Calculated properties

With r²SCAN, we obtain for Y2Ti3Si4(1 0 0) surface (space group P2_1/c, no. 14) (Si-terminated, with Y beneath) a site-projected magnetic moment of the outermost Ti atoms of 0.28 μ_B.
With r²SCAN, we obtain for Eu2BiS4(1 0 1) surface (space group Pnma, no. 62) (Bi-terminated, with S and Eu beneath) a site-projected magnetic moment of the outermost Eu atoms of 6.64 μ_B.
With r2SCAN+U+rVV10, we obtain for the (10-2) surface of C4H6Mn2O6 (space group P21/c) (ending in H over O) a site-projected magnetic moment of the outermost Mn atoms of 4.12 μ_B.
With r²SCAN, we obtain for Rb2Cu(H2P2O7)2·2H2O(0 0 1) surface (space group P-1, no. 2) (O-terminated, with H beneath) a site-projected magnetic moment of the outermost Cu atoms of 0.75 μ_B.
With r²SCAN, we obtain for the (100) surface of CoPd3Cu2 (space group P4/mmm) (ending in half a plane of Pd over CoCu2) a site-projected magnetic moment of the outermost Co atoms of 2.26 μ_B.
Calculations on the (0 1 1) face of nickelblödite (Na2Ni(SO4)2·4H2O) (terminated by a half layer of O, with a half layer of O, a half layer of O and Na beneath) with r2SCAN+U yield a site-projected magnetic moment of the outermost Ni atoms of 1.73 μ_B.
With r²SCAN, we obtain for C15 HfCr2(1 1 1) surface (terminated by a half layer of Cr, with Hf beneath) a site-projected magnetic moment of the outermost Cr atoms of 3.58 μ_B.
Calculations on La2MnIr3(0001) surface (space group R-3m, no. 166) (terminated by a half layer of Mn, with La beneath) with r²SCAN yield a site-projected magnetic moment of the outermost Mn atoms of 3.98 μ_B.
With r2SCAN+U, we obtain for HfVO4(1 1 0) surface (space group I4_1md, no. 109) (O-terminated, with O and HfV beneath) a site-projected magnetic moment of the outermost V atoms of 0.71 μ_B.
Calculations on YFe2Si2(1 0 3) surface (space group I4/mmm, no. 139) (Fe-terminated, with Si beneath) with r²SCAN yield a site-projected magnetic moment of the outermost Fe atoms of 2.55 μ_B.
Calculations on Zr3Fe2Si3(0 1 0) surface (space group Cmcm, no. 63) (terminated by 2 Zr, with 2 Si beneath) with r²SCAN yield a site-projected magnetic moment of the outermost Fe atoms of 2.02 μ_B.
Calculations on YCoSn(0 0 1) surface (space group Pnma, no. 62) (Y-terminated, with Sn beneath) with r²SCAN yield a site-projected magnetic moment of the outermost Co atoms of 1.89 μ_B.
With r2SCAN+U, we obtain for the (100) surface of Ba5Co5O14 (space group C2) (ending in Ba2CoO2 over O) a site-projected magnetic moment of the outermost Co atoms of 2.60 μ_B and a site-projected magnetic moment of the outermost O atoms of 0.27 μ_B.
With r²SCAN, we obtain for CaFe2P2(0 0 1) surface (space group I4/mmm, no. 139) (terminated by a half layer of Ca, with P beneath) a site-projected magnetic moment of the outermost Fe atoms of 2.35 μ_B.
With r²SCAN, we obtain for Y5Co5Ga(0 1 1) surface (space group Cmcm, no. 63) (Co-terminated, with Y, Y, YCo2, Y and YCo2 beneath) a site-projected magnetic moment of the outermost Co atoms of 1.78 μ_B.
With r2SCAN+U, we obtain for the (130) surface of NaFeF3 (space group Cmcm) (ending in NaF over 2 F) a site-projected magnetic moment of the outermost Fe atoms of 3.40 μ_B.
Calculations on Mn4GaAl3(1 1 2) surface (space group Pmmm, no. 47) (Mn4GaAl3-terminated, with Mn4GaAl3 beneath) with r²SCAN yield a site-projected magnetic moment of the outermost Mn atoms of 3.77 μ_B.
Calculations on orthorhombic TmFeO3(1 2 1) surface (O-terminated, with 2 O, O and O beneath) with r2SCAN+U (remark: 4f moments left out) yield a site-projected magnetic moment of the outermost Fe atoms of 3.75 μ_B.
Calculations on the (21-31) surface of V3AsTe3 (space group P63/m) (ending in V over Te) with r²SCAN yield a site-projected magnetic moment of the outermost V atoms of 0.73 μ_B.
Calculations on the (001) surface of CeNiGe2 (space group Cmcm) (ending in CeNiGe2 over CeNiGe2) with r²SCAN yield a site-projected magnetic moment of the outermost Ce atoms of 0.98 μ_B.
Calculations on LiCoF4(0 1 0) surface (space group P2_1/c, no. 14) (F-terminated, with F and LiCo beneath) with r2SCAN+U yield a site-projected magnetic moment of the outermost Co atoms of 3.00 μ_B.
Calculations on NiRe2O8(1 1 -1) surface (space group C2/m, no. 12) (O-terminated, with O and O beneath) with r2SCAN+U+rVV10 yield a site-projected magnetic moment of the outermost Ni atoms of 1.69 μ_B.
With r²SCAN, we obtain for Ba4Ir2O9(10-10) surface (space group P-3m1, no. 164) (terminated by a half layer of O, with O beneath) a site-projected magnetic moment of the outermost Ir atoms of 0.42 μ_B.
Calculations on CrO(2 2 1) surface (space group Cccm, no. 66) (terminated by a half layer of Cr, with O beneath) with r2SCAN+U yield a site-projected magnetic moment of the outermost Cr atoms of 2.93 μ_B.